Calculated properties

- PbSnSe<sub>2</sub>, free-standing 2D crystal: HSE (remark: doubtful) ionization potential (IP) 6.0 eV
- Pb5Se2Te3 in Immm, (100) surface, 6.7 Å film: HISS (remark: doubtful: the cells may differ in a second way, such as a distortion that only some of them made, so their differences needn't come from the stated change) ionization potential (IP) 5.0 eV
- SrAuAg in Pnma, #62: HSE (remark: doubtful) density of states N(E) averaged over approximately E<sub>F</sub> ± 0.4 eV 0.324 states/eV per atom
- DyNi2P2 in No. 139: MACE-MPA-0 (machine-learned potential) enthalpy of formation -1.0 eV per atom
- Zr<sub>2</sub>TaS<sub>6</sub> in C2/m, #12, free-standing 2D crystal, 1 ML: r2SCAN+D3(BJ) (remark: doubtful) E<sub>vac</sub> − E<sub>F</sub> 5.3 eV
- Ca<sub>2</sub>CuN<sub>2</sub> in I4/mmm, #139, neutral Cu interstitial (Cu<sub>i</sub>), pure-element reservoirs, 25-atom supercell: r²SCAN defect formation energy 1.6 eV
- Rb<sub>2</sub>CaMgBi<sub>2</sub> in P-4m2, #115, neutral Ca on the Rb site (Ca<sub>Rb</sub>), pure-element reservoirs, 24-atom supercell: SevenNet-0 (machine-learned potential) defect formation energy -0.3 eV
- KScSeTe in R3m, #160, neutral Te on the Se site (Te<sub>Se</sub>), pure-element reservoirs, 28-atom supercell: SevenNet-l3i5 (machine-learned potential) defect formation energy 0.8 eV
- Ag<sub>4</sub>AlGa<sub>3</sub>S<sub>8</sub> in C2, #5: PET-OMAD-S (machine-learned potential) enthalpy of formation -0.6 eV per atom
- NiAgZn4 in C2/m, (100) surface, 8.6 Å film: GGA-PBEsol surface energy 1.1 J/m^2
- aluminum vanadate (AlVO<sub>4</sub>) in F-43m, #216, Ge dopant on an Al site (Ge<sub>Al</sub>), substituted fraction x = 1/8: r2SCAN+rVV10 net μ<sub>spin</sub> per cell 1 μB, maximum local spin moment 0.198 μB
- BiSbSe<sub>2</sub>Te in R3m, #160, free-standing 2D crystal, 1 ML: r2SCAN+D3(BJ) enthalpy of formation -0.2 eV per atom
- NbPd<sub>3</sub>Zn<sub>2</sub> in P4/mmm, #123: GGA-PBEsol enthalpy of formation -0.5 eV per atom
- ZrSnTe<sub>4</sub> in P2/m, #10, free-standing 2D crystal, 2-layer: HISS (remark: doubtful: the cells may differ in a second way, such as a distortion that only some of them made, so their differences needn't come from the stated change) density of states N(E) averaged over approximately E<sub>F</sub> ± 0.2 eV 0.179 states/eV per atom
- Sc<sub>3</sub>CuZn<sub>3</sub>Si<sub>2</sub> in P31m, #157: optB88-vdW density of states N(E) averaged over approximately E<sub>F</sub> ± 0.4 eV 0.327 states/eV per atom
- IrSn<sub>2</sub> in Fm-3m, #225, Co dopant on a Sn site (Co<sub>Sn</sub>), substituted fraction x = 1/16: r²SCAN unit-cell edge length a 6.329 angstrom, mean dopant–neighbour distance over the 4 closest atoms 2.702 angstrom, volume change per atom -1.522 %
- Cd<sub>2</sub>SSe in Pmm2, #25: r²SCAN unit-cell edge length a 4.248 angstrom, lattice parameter b 8.498 angstrom, cell length c 11.99 angstrom
- SbIn3S6 in P21/m: r2SCANh theoretical E<sub>g</sub> 2.4 eV
- Mg2C in Fm-3m, Se substituting for C, 1 in 16: BLYP (remark: doubtful: it includes the strain energy of another functional's geometry) substitution energy E<sub>sub</sub> 0.7 eV
- HfNi<sub>2</sub>Si<sub>2</sub> in P4/nmm, #129, neutral Ni monovacancy (V<sub>Ni</sub>) (5-fold site), cell size N<sub>atoms</sub> = 40: r²SCAN average nearest-neighbor outward relaxation at the defect site -0.091 angstrom, maximum change in position of a host atom 0.095 angstrom
- Sc4CoPd2Zn in R-3m, (10-10) surface, 6.6 Å film: HSE (remark: doubtful: it includes the strain energy of another functional's geometry) surface energy 1.5 J/m^2
- MgSn<sub>2</sub>Sb<sub>2</sub>(100) in Cmc2<sub>1</sub>, #36, 4.7 Å thick film: r²SCAN conduction band minimum below the vacuum level 3.8 eV
- Ta5Ru6Cu in Immm, (001) surface, 6.6 Å film: HSE E<sub>vac</sub> − E<sub>F</sub> 4.9 eV
- Y5Sc4In4 in P-1, Hf substituting for Sc, 1 in 8: r2SCAN+SOC density of states N(E) averaged over approximately E<sub>F</sub> ± 0.4 eV 0.930 states/eV per atom